- TiTaAl (space group Pnma, orthorhombic): r²SCAN n(Ti 3d) per atom summed over filled states 2.9, E<sub>F</sub>-referenced center of mass of the occupied Ti 3d partial DOS -1.35 eV, n(Ta 5d) per atom summed over filled states 4.2, E<sub>F</sub>-referenced center of mass of the occupied Ta 5d partial DOS -1.70 eV, n(Al 3p) per atom summed over filled states 2.4, E<sub>F</sub>-referenced center of mass of the occupied Al 3p partial DOS -2.57 eV
- LaPdIrO<sub>6</sub> (space group P-31c, trigonal): r²SCAN n(Ir 5d) per atom summed over filled states 6.3, occupied Ir 5d band center relative to the valence band maximum -4.45 eV, n(O 2p) per atom summed over filled states 4.8, occupied O 2p band center relative to the valence band maximum -3.89 eV
- Ca<sub>3</sub>InSn<sub>3</sub> (space group C2/m, monoclinic): r²SCAN n(In 5s) per atom summed over filled states 1.3, E<sub>F</sub>-referenced center of mass of the occupied In 5s partial DOS -5.96 eV, n(In 5p) per atom summed over filled states 2.3, E<sub>F</sub>-referenced center of mass of the occupied In 5p partial DOS -3.29 eV, n(Sn 5s) per atom summed over filled states 1.6, E<sub>F</sub>-referenced center of mass of the occupied Sn 5s partial DOS -7.39 eV
- ScInSn2Cl8 (space group P-1): r²SCAN+rVV10 n(Sn 5p) per atom summed over filled states 1.3, n(Cl 3p) per atom summed over filled states 5.4, occupied Cl 3p band center relative to the valence band maximum -2.75 eV